First-principles data

Compound; System; Functional; Remark; Result
an isolated pair of neutral Mo and Sb atoms; lowest electronic state found, relative to the separate atoms; scalar-relativistic ωB97M-V; not checked against measurements; "interaction energy at a separation of 1.4 Å 50.09 eV; interaction energy at a separation of 1.5 Å 33.42 eV; interaction energy at a separation of 1.6 Å 22.01 eV; interaction energy at a separation of 1.8 Å 7.892 eV; interaction energy at a separation of 2 Å 1.724 eV; interaction energy at a separation of 2.2 Å -0.760 eV"
Kr + Mo system (two neutral atoms in free space); lowest-energy electronic solution found, vs. two non-interacting atoms; scalar-relativistic MP2; not checked against measurements; "interaction energy at a separation of 1.6 Å 17.76 eV; interaction energy at a separation of 1.8 Å 8.385 eV; interaction energy at a separation of 2.2 Å 2.146 eV; interaction energy at a separation of 2.4 Å 1.049 eV; interaction energy at a separation of 2.6 Å 0.523 eV; interaction energy at a separation of 2.8 Å 0.262 eV"
Cu + Re system (two neutral atoms in free space); lowest-energy electronic solution found, vs. two non-interacting atoms; scalar-relativistic r²SCAN; "not checked against measurements; lacks spin-orbit coupling, which matters here"; "interaction energy at a separation of 1.6 Å 7.776 eV; interaction energy at a separation of 1.8 Å 1.732 eV; interaction energy at a separation of 2 Å -0.809 eV; interaction energy at a separation of 2.2 Å -1.703 eV"
Kr + Bi system (two neutral atoms in free space); lowest-energy electronic solution found, vs. two non-interacting atoms; scalar-relativistic Hartree-Fock; "not checked against measurements; lacks spin-orbit coupling, which matters here"; "interaction energy at a separation of 3 Å 0.884 eV; interaction energy at a separation of 3.25 Å 0.469 eV; interaction energy at a separation of 3.5 Å 0.247 eV; interaction energy at a separation of 3.75 Å 0.130 eV"
B + Co system (two neutral atoms in free space); lowest-energy electronic solution found, vs. two non-interacting atoms; scalar-relativistic MP2; not checked against measurements; "interaction energy at a separation of 0.1 Å 9642.1 eV; interaction energy at a separation of 0.125 Å 6727.3 eV; interaction energy at a separation of 0.15 Å 4908.5 eV; interaction energy at a separation of 0.2 Å 2814.7 eV; interaction energy at a separation of 0.25 Å 1727.3 eV; interaction energy at a separation of 0.3 Å 1123.3 eV"
Rb + Bi system (two neutral atoms in free space); lowest-energy electronic solution found, vs. two non-interacting atoms; scalar-relativistic r²SCAN; not checked against measurements; "interaction energy at a separation of 0.35 Å 10440.7 eV; interaction energy at a separation of 0.4 Å 7211.4 eV; interaction energy at a separation of 0.45 Å 5071.4 eV; interaction energy at a separation of 0.5 Å 3628.0 eV; interaction energy at a separation of 0.6 Å 1996.8 eV; interaction energy at a separation of 0.7 Å 1182.2 eV"
Br + Cd system (two neutral atoms in free space); lowest-energy electronic solution found, vs. two non-interacting atoms; scalar-relativistic ωB97M-V; not checked against measurements; "interaction energy at a separation of 1.3 Å 50.72 eV; interaction energy at a separation of 1.4 Å 33.09 eV; interaction energy at a separation of 1.5 Å 21.36 eV; interaction energy at a separation of 1.6 Å 13.46 eV; interaction energy at a separation of 1.8 Å 4.506 eV; interaction energy at a separation of 2 Å 0.508 eV"
an isolated pair of neutral Sc and Xe atoms; lowest electronic state found, relative to the separate atoms; scalar-relativistic PBE0; not checked against measurements; "interaction energy at a separation of 0.25 Å 11457.3 eV; interaction energy at a separation of 0.3 Å 7383.5 eV; interaction energy at a separation of 0.35 Å 4990.9 eV; interaction energy at a separation of 0.4 Å 3516.0 eV; interaction energy at a separation of 0.45 Å 2563.3 eV; interaction energy at a separation of 0.5 Å 1907.9 eV"
an isolated pair of neutral C and Y atoms; lowest electronic state found, relative to the separate atoms; scalar-relativistic CCSD(T); not checked against measurements; "interaction energy at a separation of 1.5 Å 0.042 eV; interaction energy at a separation of 1.6 Å -1.436 eV"
an isolated pair of neutral Sr and Pb atoms; lowest electronic state found, relative to the separate atoms; scalar-relativistic LDA; not checked against measurements; "interaction energy at a separation of 0.8 Å 713.8 eV; interaction energy at a separation of 0.9 Å 441.3 eV; interaction energy at a separation of 1 Å 280.7 eV"
an isolated pair of neutral Al and Br atoms; lowest electronic state found, relative to the separate atoms; scalar-relativistic PBE0; not checked against measurements; "interaction energy at a separation of 1.1 Å 56.80 eV; interaction energy at a separation of 1.2 Å 37.91 eV; interaction energy at a separation of 1.3 Å 24.37 eV; interaction energy at a separation of 1.4 Å 14.74 eV; interaction energy at a separation of 1.5 Å 8.021 eV; interaction energy at a separation of 1.6 Å 3.424 eV"
an isolated pair of neutral S and Ta atoms; lowest electronic state found, relative to the separate atoms; scalar-relativistic ωB97M-V; not checked against measurements; "interaction energy at a separation of 0.6 Å 877.8 eV; interaction energy at a separation of 0.7 Å 517.0 eV; interaction energy at a separation of 0.8 Å 318.5 eV"
Sc + Rh system (two neutral atoms in free space); lowest-energy electronic solution found, vs. two non-interacting atoms; scalar-relativistic PBE0; not checked against measurements; "interaction energy at a separation of 0.25 Å 9776.1 eV; interaction energy at a separation of 0.3 Å 6516.8 eV; interaction energy at a separation of 0.35 Å 4374.7 eV; interaction energy at a separation of 0.4 Å 3049.1 eV; interaction energy at a separation of 0.45 Å 2195.3 eV; interaction energy at a separation of 0.5 Å 1618.4 eV"
Cr + Ag system (two neutral atoms in free space); lowest-energy electronic solution found, vs. two non-interacting atoms; scalar-relativistic MP2; not checked against measurements; "interaction energy at a separation of 0.3 Å 7398.9 eV; interaction energy at a separation of 0.35 Å 4972.2 eV; interaction energy at a separation of 0.4 Å 3469.5 eV; interaction energy at a separation of 0.45 Å 2493.6 eV; interaction energy at a separation of 0.5 Å 1842.5 eV; interaction energy at a separation of 0.6 Å 1018.1 eV"
homonuclear pair of neutral cadmium atoms in isolation; lowest-energy electronic solution found, vs. two non-interacting atoms; scalar-relativistic ωB97M-V; not checked against measurements; "interaction energy at a separation of 0.35 Å 8845.3 eV; interaction energy at a separation of 0.4 Å 6102.0 eV; interaction energy at a separation of 0.45 Å 4409.9 eV; interaction energy at a separation of 0.5 Å 3286.0 eV; interaction energy at a separation of 0.6 Å 1875.8 eV; interaction energy at a separation of 0.7 Å 1075.8 eV"
Ga + Au system (two neutral atoms in free space); lowest-energy electronic solution found, vs. two non-interacting atoms; scalar-relativistic Hartree-Fock; not checked against measurements; "interaction energy at a separation of 0.8 Å 507.1 eV; interaction energy at a separation of 0.9 Å 313.3 eV; interaction energy at a separation of 1 Å 198.6 eV; interaction energy at a separation of 1.1 Å 127.2 eV; interaction energy at a separation of 1.2 Å 80.54 eV; interaction energy at a separation of 1.3 Å 50.96 eV"
Mn + Ag system (two neutral atoms in free space); lowest-energy electronic solution found, vs. two non-interacting atoms; scalar-relativistic ωB97M-V; not checked against measurements; "interaction energy at a separation of 2 Å 1.224 eV; interaction energy at a separation of 2.2 Å -0.070 eV; interaction energy at a separation of 2.4 Å -0.597 eV"
V + Ru system (two neutral atoms in free space); lowest-energy electronic solution found, vs. two non-interacting atoms; scalar-relativistic r²SCAN; not checked against measurements; "interaction energy at a separation of 0.25 Å 10365.5 eV; interaction energy at a separation of 0.3 Å 6836.3 eV; interaction energy at a separation of 0.35 Å 4567.3 eV; interaction energy at a separation of 0.4 Å 3184.3 eV; interaction energy at a separation of 0.45 Å 2287.6 eV; interaction energy at a separation of 0.5 Å 1679.6 eV"
an isolated pair of neutral Ag and Tl atoms; lowest electronic state found, relative to the separate atoms; scalar-relativistic LDA; "not checked against measurements; lacks spin-orbit coupling, which matters here"; "interaction energy at a separation of 1.2 Å 133.3 eV; interaction energy at a separation of 1.3 Å 87.16 eV; interaction energy at a separation of 1.4 Å 56.59 eV; interaction energy at a separation of 1.5 Å 36.19 eV; interaction energy at a separation of 1.6 Å 22.53 eV; interaction energy at a separation of 1.8 Å 7.636 eV"
He + Cl system (two neutral atoms in free space); lowest-energy electronic solution found, vs. two non-interacting atoms; scalar-relativistic r²SCAN; not checked against measurements; "interaction energy at a separation of 0.25 Å 579.2 eV; interaction energy at a separation of 0.3 Å 411.5 eV; interaction energy at a separation of 0.35 Å 298.7 eV; interaction energy at a separation of 0.4 Å 218.8 eV; interaction energy at a separation of 0.45 Å 161.3 eV; interaction energy at a separation of 0.5 Å 119.8 eV"
Al + Rh system (two neutral atoms in free space); lowest-energy electronic solution found, vs. two non-interacting atoms; scalar-relativistic PBE0; not checked against measurements; "interaction energy at a separation of 1.1 Å 57.83 eV; interaction energy at a separation of 1.2 Å 34.80 eV; interaction energy at a separation of 1.3 Å 20.49 eV; interaction energy at a separation of 1.4 Å 11.52 eV; interaction energy at a separation of 1.5 Å 5.851 eV; interaction energy at a separation of 1.6 Å 2.247 eV"
Li + Be system (two neutral atoms in free space); lowest-energy electronic solution found, vs. two non-interacting atoms; scalar-relativistic r²SCAN; not checked against measurements; "interaction energy at a separation of 1.2 Å 5.407 eV; interaction energy at a separation of 1.3 Å 4.163 eV; interaction energy at a separation of 1.4 Å 3.059 eV; interaction energy at a separation of 1.5 Å 2.174 eV; interaction energy at a separation of 1.6 Å 1.482 eV; interaction energy at a separation of 1.8 Å 0.576 eV"
Ca + Cr system (two neutral atoms in free space); lowest-energy electronic solution found, vs. two non-interacting atoms; scalar-relativistic PBE0; not checked against measurements; "interaction energy at a separation of 0.2 Å 9151.0 eV; interaction energy at a separation of 0.25 Å 5726.1 eV; interaction energy at a separation of 0.3 Å 3738.4 eV; interaction energy at a separation of 0.35 Å 2514.0 eV; interaction energy at a separation of 0.4 Å 1747.2 eV; interaction energy at a separation of 0.45 Å 1258.7 eV"
Cl + Nb system (two neutral atoms in free space); lowest-energy electronic solution found, vs. two non-interacting atoms; scalar-relativistic CCSD(T); not checked against measurements; "interaction energy at a separation of 0.8 Å 294.6 eV; interaction energy at a separation of 0.9 Å 187.7 eV; interaction energy at a separation of 1 Å 118.9 eV; interaction energy at a separation of 1.1 Å 76.84 eV; interaction energy at a separation of 1.2 Å 49.93 eV; interaction energy at a separation of 1.3 Å 31.32 eV"